Relaxed structures from a DFT study of these cases:
- N on O's site near the interface of amorphous SiO2 on amorphous InGaZnO4 (model 2)
- N on O's site with added H near the interface of amorphous SiO2 on amorphous InGaZnO4 (model 2)

They can include metastable forms and reference structures, such as a clean host or a free molecule. Learned potentials proposed many of the starting structures, and made any amorphous part.

A periodic cell (Ga20HIn20NO149Si35Zn20, charge +5, net moment 1 μB), relaxed in r2SCAN:
246
Lattice="11 0 0 0 11 0 0 0 26.7144" pbc="T T T"
In 8.221 5.657 0.004
O 1.276 6.873 0.092
In 10.89 9.131 0.08
Zn 8.967 1.184 0.168
O 6.972 1.385 0.207
Zn 10.751 3.45 0.518
O 7.209 3.872 0.623
O 6.549 6.825 0.708
Zn 5.805 0.076 0.85
O 6.693 9.4 0.876
Zn 2.824 7.697 1.022
Ga 2.529 10.536 1.043
O 9.628 10.593 0.986
O 9.879 7.932 1.483
Zn 10.985 6.334 1.62
Zn 2.446 2.52 1.665
O 4.193 0.011 1.791
O 3.815 6.316 1.77
O 1.565 9.083 1.77
O 9.644 2.438 1.86
O 1.053 4.154 1.904
O 9.116 5.414 1.997
O 1.564 0.843 2.1
In 8.408 9.265 2.218
Zn 10.474 0.654 2.454
In 5.618 6.706 2.618
In 7.95 3.463 2.652
O 3.509 3.313 3.002
In 2.763 5.237 3.177
O 1.083 6.721 3.345
O 6.632 2.042 3.398
O 7.329 7.763 3.355
Ga 8.444 6.238 3.526
Ga 4.532 10.222 3.454
In 0.074 3.355 3.559
O 6.809 5.146 3.607
Ga 1.645 8.527 3.558
O 8.91 10.779 3.567
O 3.526 8.693 3.797
O 6.302 10.182 3.884
Zn 4.836 2.389 3.992
Zn 1.895 0.615 4.1
O 9.303 3.987 4.328
O 3.787 0.62 4.44
Ga 7.337 0.677 4.438
O 0.242 1.508 4.372
O 4.434 6.218 4.503
O 0.886 9.822 4.628
O 1.629 4.482 4.952
O 9.328 6.826 5.026
Zn 10.075 10.966 5.17
Ga 5.89 5.186 5.334
Zn 6.798 8.686 5.263
In 0.33 6.223 5.377
Ga 3.785 7.658 5.628
O 8.652 1.243 5.669
O 4.761 3.667 5.686
O 1.841 7.649 5.817
Ga 2.921 3.679 6.068
O 6.681 6.78 6.139
O 6.171 1.032 6.166
O 4.985 8.991 6.172
In 9.178 3.112 6.327
O 8.258 9.526 6.322
In 4.351 0.059 6.413
O 7.376 4.348 6.402
Ga 1.094 9.33 6.521
O 2.655 1.878 6.565
Ga 8.404 6.01 6.556
O 10.117 5.133 6.782
O 0.002 10.853 6.92
Zn 6.221 2.806 7.187
O 3.991 6.57 7.222
O 2.61 10.098 7.24
Zn 7.78 0.298 7.264
Ga 1.026 1.282 7.371
O 10.857 2.695 7.563
O 10.925 8.311 7.726
Ga 9.096 8.737 7.728
O 2.555 4.233 7.821
Zn 5.739 7.085 7.896
Zn 0.47 4.437 7.99
O 7.94 2.146 8.135
O 8.535 6.991 8.205
O 4.651 0.499 8.545
Zn 3.389 2.384 8.474
Ga 2.825 6.025 8.491
O 5.209 3.066 8.886
O 1.029 5.96 9.046
In 3.615 9.756 9.022
O 8.299 9.88 9.001
O 1.801 1.375 9.112
O 6.421 5.628 9.13
Ga 0.697 7.832 9.397
O 5.233 8.325 9.444
O 2.606 7.927 9.454
Ga 8.106 5.986 9.733
Ga 8.45 2.587 9.803
Ga 5.365 4.478 10.114
Zn 9.725 10.599 10.142
O 8.961 4.373 10.226
O 3.756 5.635 10.204
O 9.906 1.547 10.307
H 0.865 4.584 10.271
O 0.346 9.532 10.267
In 5.164 1.327 10.42
Ga 0.683 1.968 10.392
In 6.978 8.991 10.523
O 1.167 3.792 10.785
Ga 4.043 7.482 10.845
O 10.654 7.156 10.994
O 3.572 10.642 10.989
O 7.213 2.174 11.162
O 4.125 3.022 11.199
O 8.024 7.168 11.17
Ga 2.898 4.307 11.387
O 6.076 10.711 11.425
O 8.653 9.891 11.738
In 1.695 10.149 11.707
O 5.967 4.908 11.848
N 10.896 6.074 11.773
O 1.099 1.196 12.008
Zn 9.696 4.438 12.014
O 5.511 8.007 12.048
O 2.903 8.261 12.165
In 7.576 0.522 12.634
In 9.697 8.348 12.577
Zn 6.735 3.441 12.718
O 2.684 5.392 12.784
In 4.532 9.784 12.814
In 6.81 6.516 12.868
O 10.925 6.502 13.048
Zn 1.806 7.155 13.315
O 0.549 9.142 13.409
O 8.252 4.744 13.485
O 10.397 3.538 13.693
O 9.242 0.807 13.802
O 6.285 1.955 13.756
In 0.812 2.054 13.814
O 2.666 10.564 13.764
O 8.32 7.578 13.974
O 5.888 10.528 14.224
In 3.594 5.142 14.541
O 5.425 6.307 14.529
O 2.491 3.04 14.575
Si 1.4 9.969 14.556
Si 9.223 4.144 14.708
O 0.399 0.229 14.991
Si 5.804 0.971 14.972
Si 9.707 0.077 15.143
O 2.314 6.668 15.211
O 9.175 9.564 15.274
O 4.329 1.345 15.529
O 8.323 3.073 15.489
Si 8.343 8.179 15.5
O 9.908 5.08 15.834
O 4.22 8.31 15.825
Si 3.306 2.51 15.889
Si 5.476 7.288 15.867
O 6.788 8.203 15.941
O 1.695 9.12 15.871
O 6.81 1.094 16.232
O 4.173 3.942 16.196
Si 2.693 7.895 16.238
O 9.402 0.889 16.476
Si 8.157 1.905 16.611
O 9.106 7.348 16.621
O 2.288 2.138 17.033
O 5.272 6.209 17.061
Si 9.523 5.902 17.214
Si 4.855 4.726 17.542
O 2.608 7.548 17.777
O 6.093 3.842 17.971
O 8.315 5.156 17.984
O 8.245 2.5 18.087
O 0.461 0.777 18.312
O 10.704 6.149 18.268
Si 1.727 1.783 18.52
Si 7.582 3.865 18.636
O 3.692 4.753 18.619
O 1.264 3.157 19.216
O 2.901 1.033 19.348
O 9.881 9.695 19.323
Si 2.654 7.881 19.375
Si 10.779 0.036 19.593
O 3.11 9.399 19.621
Si 10.934 6.519 19.854
O 1.203 7.508 19.949
O 3.712 6.915 20.095
O 7.537 3.834 20.231
Si 3.821 5.315 20.162
Si 2.635 10.766 20.349
O 9.836 1.087 20.398
O 9.732 7.367 20.531
O 0.152 5.102 20.619
O 1.042 10.669 20.556
Si 1.238 3.897 20.662
O 5.285 5.009 20.671
Si 9.318 8.927 20.683
O 2.674 4.572 20.996
O 7.726 8.965 21.016
Si 6.54 4.35 21.409
O 3.342 0.025 21.762
O 0.984 2.747 21.766
Si 9.357 0.534 21.853
O 9.864 9.942 21.888
O 7.742 0.454 21.966
O 7.275 5.492 22.244
O 5.599 9.818 22.211
Si 7.195 9.928 22.233
O 5.974 3.128 22.302
Si 4.407 10.645 22.902
O 9.996 1.485 22.989
Si 0.433 2.208 23.172
O 9.529 4.89 23.424
O 8.84 7.326 23.425
Si 8.2 5.833 23.508
O 5.044 0.967 23.588
Si 5.399 2.535 23.669
O 7.742 9.612 23.744
O 1.355 1.158 24.024
O 3.716 9.741 24.06
O 3.995 3.238 24.182
O 0.462 3.446 24.214
O 0.857 5.974 24.369
Si 8.811 8.597 24.416
Si 10.708 4.833 24.491
O 6.508 2.819 24.832
O 7.41 5.586 24.872
O 3.111 7.276 24.941
O 10.229 9.166 24.878
Si 3.949 8.647 25.207
O 5.533 8.315 25.357
Si 2.002 6.225 25.474
Si 1.146 1.206 25.628
Si 3.464 3.395 25.689
O 8.123 8.072 25.848
O 2.742 4.819 25.908
O 10.148 4.864 26.055
O 10.731 1.795 26.165
O 2.363 2.246 26.255
O 1.409 10.743 26.273
Si 6.343 2.839 26.436
Si 6.642 8.173 26.505
O 4.725 3.064 26.71
O 3.534 9.182 26.688

A periodic cell (Ga20HIn20NO149Si35Zn20, charge +5, net moment 1 μB), relaxed in r2SCAN:
246
Lattice="11 0 0 0 11 0 0 0 26.7144" pbc="T T T"
In 10.883 9.11 0.035
Zn 8.954 1.15 0.147
O 1.274 6.85 0.071
O 6.961 1.357 0.179
Zn 10.716 3.431 0.505
O 7.194 3.845 0.598
O 6.548 6.803 0.684
Zn 5.803 0.049 0.85
O 6.7 9.375 0.87
Zn 2.815 7.683 0.998
Ga 2.517 10.524 1.021
O 9.634 10.573 0.986
O 9.884 7.894 1.429
Zn 2.409 2.533 1.614
Zn 10.985 6.298 1.619
O 3.802 6.319 1.779
O 1.552 9.07 1.752
O 4.188 10.967 1.787
O 9.62 2.424 1.86
O 1.005 4.175 1.89
O 9.085 5.385 2.005
O 1.568 0.839 2.076
In 8.43 9.223 2.196
Zn 10.471 0.649 2.44
In 7.918 3.442 2.641
In 5.633 6.652 2.594
O 3.479 3.316 2.945
In 2.739 5.237 3.188
O 7.354 7.719 3.338
O 6.611 2.018 3.41
O 1.052 6.711 3.379
Ga 1.59 8.52 3.535
Ga 4.507 10.203 3.459
In 0.041 3.375 3.554
O 6.783 5.115 3.634
Ga 8.446 6.165 3.58
O 8.891 10.734 3.584
O 3.466 8.699 3.833
O 6.279 10.158 3.883
Zn 4.799 2.401 3.957
Zn 1.894 0.621 4.08
O 0.228 1.505 4.315
O 3.782 0.61 4.447
Ga 7.327 0.649 4.44
O 9.272 3.994 4.352
O 4.41 6.218 4.486
O 0.871 9.817 4.63
O 1.597 4.466 4.959
O 9.309 6.796 5.082
Zn 10.095 0.003 5.156
Zn 6.855 8.662 5.162
Ga 5.832 5.189 5.371
In 0.307 6.187 5.476
O 4.701 3.656 5.621
Ga 3.714 7.638 5.581
O 8.64 1.244 5.673
O 1.807 7.632 5.875
Ga 2.88 3.659 6.102
O 6.672 6.795 6.123
O 6.166 0.971 6.204
O 4.974 8.954 6.152
In 4.32 0.065 6.44
In 9.177 3.118 6.372
O 7.322 4.353 6.442
O 8.168 9.474 6.401
Ga 1.074 9.338 6.526
O 2.644 1.843 6.569
Ga 8.352 5.992 6.622
O 10.054 5.128 6.89
O 0.014 10.876 6.91
Zn 6.239 2.751 7.131
O 4.041 6.534 7.202
Zn 7.821 0.287 7.294
O 2.633 10.055 7.256
Ga 1.018 1.303 7.416
O 10.858 2.708 7.61
Zn 5.626 7.649 7.599
O 10.873 8.318 7.726
O 2.502 4.197 7.845
Ga 9.047 8.675 7.777
O 7.974 2.149 8.149
Zn 0.339 4.439 8.27
O 8.347 6.94 8.324
Ga 2.844 5.968 8.44
Zn 3.41 2.356 8.489
O 5.134 3.259 8.62
O 4.634 0.585 8.67
O 1.064 6.084 8.917
O 8.397 9.886 9.048
O 1.845 1.301 9.129
In 3.543 9.855 9.115
O 5.321 8.437 9.326
Ga 0.786 7.885 9.364
O 2.72 7.939 9.467
Ga 8.536 2.632 9.802
Ga 8.247 5.957 9.93
Ga 5.261 4.318 10.053
O 9.281 4.384 10.052
O 0.61 9.627 10.15
Zn 9.894 10.54 10.155
O 3.721 5.569 10.271
O 9.929 1.525 10.399
Ga 0.773 1.808 10.491
O 6.602 5.384 10.478
In 7.058 9.01 10.516
In 5.146 1.185 10.646
Ga 4.089 7.458 10.762
O 1.164 3.569 10.966
O 7.225 2.336 11.139
O 4.24 3.077 11.132
O 10.875 7.342 11.061
O 3.692 10.511 11.156
O 8.23 7.271 11.282
Ga 2.811 4.24 11.403
O 6.264 10.688 11.527
Zn 10.446 4.333 11.632
N 0.105 6.22 11.752
O 5.59 7.956 11.82
O 8.849 9.945 11.772
In 1.791 9.948 11.853
O 1.091 0.926 12.069
O 2.966 8.02 12.242
In 7.855 0.682 12.475
In 9.657 8.319 12.72
In 6.839 6.521 12.826
Zn 6.697 3.516 12.868
O 5.442 4.961 13.02
In 4.637 9.474 13.024
O 2.52 5.043 13.072
O 10.903 6.502 13.067
O 8.139 4.852 13.441
O 10.361 3.647 13.501
Zn 1.733 7.157 13.511
O 0.574 9.04 13.546
O 6.389 1.777 13.596
In 0.509 1.932 13.734
H 2.163 4.297 13.66
O 9.473 0.886 13.813
O 2.74 10.309 13.891
O 8.204 7.648 14.09
In 4.149 5.61 14.434
O 5.326 7.442 14.366
O 5.756 10.429 14.43
O 2.138 2.949 14.502
Si 9.196 4.247 14.536
Si 1.421 9.895 14.699
Si 5.757 0.971 14.887
O 0.451 0.173 15.112
Si 9.772 0.101 15.203
O 4.294 1.572 15.231
O 2.597 6.828 15.238
O 9.174 9.626 15.237
O 8.378 3.078 15.304
Si 8.346 8.267 15.599
Si 3.172 2.609 15.704
O 9.871 5.129 15.729
O 3.994 4.069 16.011
Si 5.477 7.747 15.968
O 1.611 9.087 16.059
O 6.731 1.233 16.159
O 6.895 8.403 16.301
Si 2.71 7.962 16.438
O 4.207 8.617 16.419
O 9.33 0.93 16.475
Si 8.113 1.998 16.493
O 5.244 6.199 16.572
O 9.251 7.431 16.602
O 2.377 2.126 16.989
Si 9.54 5.933 17.139
Si 4.772 4.808 17.32
O 6.035 3.971 17.784
O 8.203 2.645 17.945
O 8.25 5.284 17.873
O 2.44 7.411 17.891
O 0.481 0.728 18.233
O 10.7 6.079 18.243
Si 1.747 1.751 18.433
Si 7.506 3.985 18.499
O 3.716 4.941 18.491
O 1.229 3.107 19.136
O 2.895 1.01 19.31
O 9.896 9.657 19.26
Si 10.767 0.022 19.521
Si 2.556 7.847 19.46
O 3.014 9.374 19.617
Si 10.874 6.457 19.837
O 7.466 3.9 20.095
Si 3.805 5.337 20.088
O 1.122 7.459 20.063
O 3.664 6.933 20.173
O 9.788 1.057 20.305
Si 2.597 10.769 20.327
O 9.643 7.317 20.454
O 1.002 10.713 20.54
Si 1.211 3.847 20.579
O 0.096 5.03 20.586
O 5.242 5.003 20.642
Si 9.29 8.896 20.609
O 2.653 4.53 20.849
O 7.696 8.959 20.942
Si 6.519 4.355 21.339
O 3.314 0.014 21.739
O 1.002 2.714 21.714
Si 9.339 0.508 21.772
O 9.834 9.911 21.818
O 7.726 0.438 21.915
O 5.992 3.12 22.248
O 7.271 5.473 22.197
O 5.579 9.805 22.16
Si 7.177 9.912 22.172
O 9.993 1.457 22.903
Si 4.396 10.636 22.861
Si 0.426 2.179 23.112
O 9.514 4.87 23.394
O 8.831 7.304 23.393
O 5.044 0.96 23.534
Si 8.185 5.813 23.472
Si 5.408 2.527 23.615
O 7.717 9.586 23.685
O 1.33 1.131 23.99
O 3.719 9.738 24.035
O 4.003 3.229 24.137
O 0.438 3.413 24.164
O 0.846 5.943 24.351
Si 8.789 8.584 24.372
Si 10.694 4.802 24.458
O 6.51 2.796 24.793
O 7.4 5.57 24.841
O 10.2 9.171 24.841
O 3.094 7.27 24.912
Si 3.934 8.639 25.181
Si 1.996 6.206 25.447
O 5.515 8.304 25.352
Si 1.125 1.195 25.593
Si 3.463 3.377 25.642
O 8.107 8.065 25.811
O 2.751 4.805 25.874
O 10.13 4.833 26.025
O 10.711 1.778 26.148
O 2.345 2.24 26.211
O 1.391 10.735 26.251
Si 6.337 2.811 26.396
Si 6.637 8.157 26.485
O 4.717 3.03 26.667
In 8.213 5.632 26.692
O 3.508 9.174 26.661

A periodic cell (Ga20HIn20NO149Si35Zn20, charge +5, net moment 1 μB), relaxed in r2SCAN:
246
Lattice="11 0 0 0 11 0 0 0 26.7144" pbc="T T T"
O 1.291 6.862 0.096
In 10.902 9.134 0.082
Zn 8.973 1.178 0.163
O 6.98 1.375 0.213
Zn 10.755 3.447 0.515
O 7.215 3.866 0.616
O 6.558 6.827 0.704
Zn 5.824 0.077 0.906
O 6.716 9.401 0.878
Zn 2.845 7.702 0.998
Ga 2.552 10.547 1.028
O 9.638 10.593 0.993
O 9.913 7.935 1.505
Zn 10.997 6.316 1.621
Zn 2.458 2.534 1.663
O 1.574 9.091 1.736
O 4.199 0.001 1.821
O 3.823 6.326 1.77
O 9.644 2.449 1.858
O 1.046 4.182 1.908
O 9.112 5.418 2.004
O 1.578 0.853 2.078
In 8.426 9.257 2.228
Zn 10.466 0.667 2.454
In 5.629 6.718 2.612
In 7.947 3.47 2.652
O 3.513 3.327 3.003
In 2.772 5.252 3.183
O 6.619 2.042 3.369
O 1.093 6.734 3.38
O 7.337 7.768 3.365
Ga 8.446 6.242 3.539
Ga 1.633 8.54 3.509
Ga 4.507 10.229 3.504
In 0.07 3.37 3.56
O 6.808 5.153 3.612
O 8.901 10.777 3.578
O 3.498 8.694 3.804
O 6.284 10.185 3.899
Zn 4.834 2.398 4.012
Zn 1.879 0.605 4.068
O 0.228 1.499 4.325
O 9.299 3.984 4.343
Ga 7.321 0.687 4.429
O 3.752 0.641 4.466
O 4.434 6.244 4.497
O 0.895 9.799 4.622
O 1.625 4.487 4.955
O 9.334 6.815 5.048
Zn 10.065 0.003 5.179
Ga 5.884 5.214 5.331
Zn 6.739 8.709 5.296
In 0.339 6.23 5.411
Ga 3.783 7.672 5.637
O 8.623 1.243 5.673
O 4.745 3.712 5.689
O 1.851 7.629 5.957
O 6.131 1.111 6.113
Ga 2.916 3.714 6.086
O 6.68 6.795 6.145
O 4.911 9.054 6.171
In 9.174 3.099 6.34
O 7.373 4.362 6.404
O 8.162 9.555 6.381
In 4.32 0.147 6.467
Ga 1.099 9.345 6.513
Ga 8.409 6.002 6.571
O 2.714 1.939 6.672
O 10.127 5.131 6.827
O 0.007 10.859 6.893
Zn 6.205 2.842 7.181
O 4.053 6.555 7.209
Zn 7.684 0.328 7.268
O 2.552 10.207 7.315
Ga 1.086 1.224 7.426
O 10.874 2.631 7.527
O 10.851 8.326 7.694
O 2.47 4.365 7.816
Ga 9.014 8.734 7.753
Zn 0.428 4.347 8.048
Zn 5.797 6.961 7.954
O 7.931 2.163 8.139
O 8.454 6.976 8.233
O 4.956 0.248 8.543
Ga 2.84 6.134 8.481
Zn 3.273 2.623 8.611
O 5.158 3.03 8.85
In 3.7 9.671 8.993
O 0.894 6.014 9.055
O 8.291 9.845 9.073
O 1.828 1.436 9.163
O 6.405 5.515 9.205
O 2.535 7.912 9.316
Ga 0.663 8.075 9.349
O 5.228 8.193 9.514
Ga 8.445 2.604 9.813
Ga 8.087 5.947 9.784
H 0.889 5.648 9.956
Ga 5.27 4.411 10.177
O 9.006 4.375 10.23
O 3.666 5.634 10.199
O 0.43 9.756 10.155
Zn 9.696 10.63 10.183
O 9.889 1.566 10.35
In 5.154 1.27 10.359
Ga 0.689 1.944 10.472
In 6.981 8.966 10.57
O 0.994 3.74 10.896
Ga 4.102 7.399 10.925
O 10.669 7.418 10.943
O 3.973 3.016 11.034
O 3.606 10.616 10.953
O 7.163 2.188 11.13
O 8.011 7.143 11.205
Ga 2.707 4.257 11.384
O 6.096 10.698 11.453
N 10.993 6.284 11.606
Zn 10.249 4.347 11.739
In 1.737 10.14 11.711
O 8.665 9.898 11.786
O 5.818 4.875 11.92
O 1.065 1.114 12.074
O 5.517 7.985 12.125
O 2.876 8.225 12.087
In 7.591 0.553 12.642
Zn 6.822 3.465 12.708
In 9.659 8.373 12.692
O 2.653 5.392 12.767
In 4.571 9.791 12.825
In 6.82 6.448 12.904
O 10.89 6.534 12.925
Zn 1.793 7.156 13.309
O 0.58 9.112 13.415
O 8.132 4.763 13.533
O 10.394 3.628 13.604
O 6.302 1.967 13.738
O 9.292 0.836 13.803
In 0.73 2.069 13.82
O 2.713 10.496 13.771
O 8.297 7.541 14.029
O 5.916 10.543 14.245
In 3.613 5.143 14.498
O 2.45 3.029 14.556
Si 9.204 4.2 14.636
O 5.413 6.318 14.555
Si 1.425 9.952 14.563
O 0.42 0.21 14.995
Si 5.817 0.999 14.966
Si 9.727 0.068 15.14
O 2.32 6.67 15.184
O 9.17 9.555 15.206
O 4.332 1.369 15.497
O 8.454 3.04 15.457
Si 8.324 8.186 15.532
O 9.879 5.155 15.765
O 4.211 8.315 15.85
Si 3.287 2.514 15.862
Si 5.466 7.292 15.894
O 1.686 9.108 15.888
O 6.775 8.213 15.985
O 6.818 1.152 16.225
O 4.148 3.952 16.174
Si 2.685 7.879 16.237
O 9.392 0.829 16.492
Si 8.198 1.913 16.593
O 9.117 7.403 16.666
O 2.288 2.126 17.019
O 5.26 6.208 17.083
Si 9.519 5.921 17.185
Si 4.847 4.712 17.527
O 2.587 7.502 17.768
O 6.097 3.829 17.932
O 8.302 5.173 17.939
O 8.281 2.524 18.064
O 10.704 6.121 18.247
O 0.465 0.761 18.3
Si 1.734 1.766 18.505
Si 7.585 3.877 18.602
O 3.699 4.715 18.621
O 1.272 3.136 19.209
O 2.909 1.009 19.327
O 9.885 9.682 19.314
Si 2.645 7.854 19.361
Si 10.784 0.022 19.583
O 3.104 9.374 19.595
Si 10.929 6.496 19.833
O 1.196 7.486 19.942
O 3.708 6.893 20.08
O 7.536 3.85 20.197
Si 3.821 5.294 20.157
Si 2.641 10.743 20.328
O 9.845 1.073 20.393
O 9.727 7.348 20.51
O 1.048 10.653 20.544
O 0.145 5.08 20.601
Si 1.237 3.88 20.651
O 5.282 5.001 20.682
Si 9.324 8.91 20.672
O 2.67 4.559 20.991
O 7.733 8.949 21.013
Si 6.553 4.35 21.394
O 3.354 -0.001 21.739
Si 9.367 0.517 21.846
O 0.981 2.735 21.759
O 9.872 9.924 21.879
O 7.753 0.438 21.96
O 7.296 5.491 22.227
O 5.612 9.801 22.21
Si 7.207 9.913 22.23
O 6.007 3.124 22.297
Si 4.416 10.635 22.885
O 10.002 1.468 22.986
Si 0.436 2.2 23.167
O 9.542 4.885 23.419
O 8.858 7.319 23.425
Si 8.212 5.828 23.498
O 5.049 0.964 23.561
Si 5.417 2.528 23.657
O 7.755 9.602 23.742
O 1.363 1.155 24.019
O 3.727 9.738 24.05
O 4.015 3.235 24.174
O 0.465 3.438 24.211
O 0.872 5.967 24.37
Si 8.826 8.59 24.416
Si 10.719 4.829 24.488
O 6.521 2.798 24.829
O 7.417 5.579 24.86
O 10.242 9.163 24.88
O 3.124 7.28 24.951
Si 3.967 8.652 25.201
O 5.551 8.319 25.354
Si 2.017 6.22 25.474
Si 1.155 1.207 25.623
Si 3.479 3.39 25.679
O 8.14 8.064 25.849
O 2.763 4.817 25.901
O 10.154 4.864 26.053
O 10.739 1.79 26.166
O 2.37 2.249 26.248
O 1.424 10.743 26.262
Si 6.352 2.825 26.433
Si 6.659 8.178 26.504
O 4.734 3.052 26.705
In 8.222 5.649 26.709
O 3.559 9.196 26.682

A periodic cell (Ga20HIn20NO149Si35Zn20, charge +5, net moment 1 μB), relaxed in r2SCAN:
246
Lattice="11 0 0 0 11 0 0 0 26.7144" pbc="T T T"
O 4.717 3.057 0.002
In 8.197 5.622 0.007
O 3.515 9.191 0.007
O 6.939 1.329 0.131
O 1.24 6.887 0.126
In 10.874 9.065 0.106
Zn 10.728 3.448 0.583
O 7.243 3.805 0.622
O 6.539 6.798 0.725
Zn 5.747 0.049 0.826
O 6.645 9.378 0.876
O 9.516 10.559 0.857
Zn 2.806 7.707 1.073
Ga 2.493 10.54 1.096
O 9.852 7.96 1.569
Zn 2.436 2.532 1.697
Zn 10.963 6.349 1.686
O 4.146 0.069 1.802
O 3.808 6.309 1.773
O 1.529 9.093 1.802
O 9.76 2.465 2.006
O 1.074 4.143 1.951
O 9.106 5.423 1.998
Zn 10.438 0.612 2.236
O 1.467 0.874 2.185
In 8.351 9.309 2.24
In 5.613 6.705 2.635
In 8.021 3.493 2.689
O 3.515 3.311 3.029
In 2.757 5.242 3.192
O 6.671 2.09 3.381
O 1.073 6.727 3.355
O 7.33 7.779 3.376
Ga 8.47 6.271 3.54
Ga 4.574 10.25 3.464
O 9.027 10.847 3.513
In 0.137 3.284 3.622
O 6.848 5.167 3.623
Ga 1.645 8.534 3.611
O 3.55 8.716 3.726
O 6.391 10.243 3.752
Zn 4.877 2.415 3.998
Zn 1.927 0.666 4.149
O 3.839 0.647 4.445
Ga 7.389 0.725 4.405
O 9.385 4.04 4.36
O 4.47 6.247 4.501
O 0.91 9.911 4.61
O 0.502 1.722 4.869
O 1.709 4.554 5.015
Zn 10.195 0.109 5.12
O 9.351 6.836 5.054
Zn 6.829 8.698 5.233
Ga 5.934 5.218 5.343
In 0.355 6.23 5.432
O 8.706 1.296 5.623
Ga 3.811 7.72 5.582
O 4.824 3.704 5.695
O 1.853 7.734 5.707
O 5.029 9.065 6.029
O 6.214 1.063 6.124
Ga 2.994 3.722 6.1
O 6.707 6.796 6.165
In 9.261 3.146 6.345
O 8.239 9.559 6.311
In 4.387 0.113 6.434
O 7.429 4.361 6.417
Ga 1.104 9.403 6.502
O 2.773 1.926 6.625
Ga 8.437 6.016 6.575
O 10.151 5.15 6.867
O 0.026 10.907 6.938
Zn 7.806 0.316 7.206
Zn 6.259 2.833 7.178
O 3.995 6.674 7.191
O 2.677 10.065 7.197
Ga 1.056 1.37 7.284
O 10.916 8.356 7.645
O 10.876 2.739 7.694
Ga 9.094 8.775 7.705
O 2.65 4.277 7.865
Zn 5.743 7.12 7.896
O 7.984 2.128 8.103
Zn 0.608 4.435 8.076
O 8.539 7.023 8.216
Zn 3.419 2.425 8.535
Ga 2.862 6.112 8.474
O 4.737 0.472 8.565
O 5.284 3.049 8.895
O 1.059 6.108 8.868
In 3.598 9.814 9.041
O 8.309 9.883 9.009
O 1.852 1.324 9.065
O 6.365 5.628 9.141
Ga 0.71 7.904 9.32
H 9.741 4.489 9.398
O 5.247 8.348 9.441
O 2.627 7.998 9.479
Ga 7.998 6.104 9.735
Ga 8.441 2.432 9.796
O 9.044 4.406 10.076
Ga 5.285 4.465 10.142
O 3.711 5.674 10.201
O 0.395 9.576 10.197
Zn 9.744 10.571 10.15
O 9.927 1.514 10.336
Ga 0.749 1.866 10.38
In 5.135 1.345 10.454
In 6.956 9.045 10.532
O 0.988 3.664 10.796
Ga 4.042 7.506 10.849
O 10.608 7.221 10.897
O 3.977 3.074 11.04
O 3.58 10.649 11.033
O 7.246 2.201 11.177
O 7.992 7.199 11.192
Ga 2.666 4.317 11.253
O 6.081 10.755 11.454
N 10.945 6.182 11.66
O 8.648 9.906 11.747
In 1.704 10.068 11.726
Zn 10.426 4.282 11.809
O 5.958 4.871 11.841
O 1.052 1.062 12.023
O 5.506 8.023 12.057
O 2.895 8.23 12.194
In 9.65 8.348 12.599
In 7.59 0.534 12.671
O 2.565 5.321 12.742
Zn 6.864 3.478 12.755
In 6.79 6.482 12.88
In 4.535 9.783 12.857
O 10.875 6.559 12.959
Zn 1.782 7.107 13.314
O 0.523 9.132 13.407
O 8.182 4.778 13.525
O 10.418 3.567 13.634
O 6.266 1.974 13.733
O 9.286 0.811 13.818
In 0.756 1.983 13.793
O 2.673 10.506 13.813
O 8.275 7.576 13.977
O 5.917 10.544 14.236
In 3.557 5.068 14.459
O 5.364 6.273 14.503
O 2.436 2.978 14.566
Si 9.221 4.182 14.642
Si 1.385 9.924 14.572
O 0.399 0.186 15.033
Si 5.804 0.998 14.965
Si 9.707 0.052 15.166
O 2.293 6.594 15.193
O 9.123 9.557 15.255
O 8.424 3.038 15.446
O 4.32 1.334 15.516
Si 8.292 8.172 15.501
O 9.894 5.114 15.789
Si 5.424 7.249 15.844
O 4.17 8.274 15.803
Si 3.27 2.476 15.878
O 6.733 8.169 15.929
O 1.632 9.034 15.871
O 6.809 1.148 16.218
O 4.123 3.92 16.17
Si 2.652 7.825 16.221
O 9.384 0.842 16.506
Si 8.184 1.916 16.592
O 9.072 7.363 16.626
O 2.278 2.095 17.042
O 5.231 6.179 17.044
Si 9.492 5.903 17.183
Si 4.816 4.694 17.514
O 2.58 7.487 17.764
O 6.066 3.817 17.937
O 8.272 5.162 17.942
O 8.257 2.522 18.064
O 0.446 0.74 18.324
O 10.662 6.127 18.259
Si 1.713 1.747 18.526
Si 7.553 3.869 18.605
O 3.672 4.712 18.613
O 1.243 3.119 19.223
O 9.854 9.671 19.343
O 2.884 1 19.362
Si 2.62 7.846 19.355
Si 10.762 0.006 19.607
O 3.078 9.365 19.596
Si 10.902 6.492 19.842
O 1.167 7.487 19.932
O 3.674 6.885 20.086
O 7.503 3.831 20.203
Si 3.798 5.287 20.15
Si 2.617 10.724 20.349
O 9.828 1.062 20.419
O 9.707 7.338 20.54
O 0.133 5.075 20.608
O 1.024 10.632 20.569
Si 1.218 3.87 20.661
O 5.264 5.01 20.67
Si 9.299 8.898 20.703
O 2.658 4.54 20.992
O 7.71 8.941 21.052
Si 6.516 4.336 21.394
O 0.964 2.729 21.779
O 3.329 10.966 21.763
Si 9.35 0.507 21.871
O 9.851 9.914 21.908
O 7.735 0.433 21.994
O 7.269 5.457 22.243
O 5.934 3.12 22.291
O 5.594 9.796 22.263
Si 7.189 9.909 22.268
Si 4.386 10.627 22.921
O 9.987 1.456 23.014
Si 0.423 2.191 23.187
O 9.513 4.866 23.45
O 8.812 7.302 23.433
Si 8.18 5.806 23.515
O 5.004 0.97 23.586
Si 5.362 2.537 23.665
O 7.747 9.605 23.781
O 1.337 1.143 24.057
O 3.698 9.743 24.096
O 3.962 3.238 24.2
O 0.452 3.427 24.231
O 0.829 5.961 24.409
Si 8.802 8.563 24.436
Si 10.691 4.808 24.519
O 6.482 2.825 24.819
O 7.383 5.566 24.877
O 10.229 9.112 24.898
O 3.069 7.284 24.974
Si 3.922 8.645 25.241
O 5.503 8.284 25.376
Si 1.972 6.226 25.512
Si 1.117 1.213 25.658
Si 3.444 3.399 25.712
O 2.724 4.824 25.941
O 8.107 8.042 25.866
O 10.126 4.826 26.08
O 10.679 1.789 26.18
O 2.329 2.256 26.29
O 1.367 10.764 26.34
Si 6.333 2.817 26.426
Si 6.62 8.143 26.516
Zn 8.889 1.06 26.604
